Computed values

PBEsol+D3 run on rhombohedral ordered ZnSn0.5Ge0.5S3 (R3, no. 146) (remark: doubtful: it includes the strain energy of another functional's geometry) finished: mixing enthalpy with respect to R-3 ZnGeS3 and R-3 ZnSnS3 = 4.200 meV atom⁻¹